## scheelite-type barium molybdate (space group I41/a, tetragonal)
evGW0 from r²SCAN results
smallest direct gap from eigenvalue self-consistent GW0: 6.96 eV
observed: optical gap 4.3 eV (scheelite, powder, solid-state synthesis at 900 C, crystallite size 154 nm, UV-Vis absorption)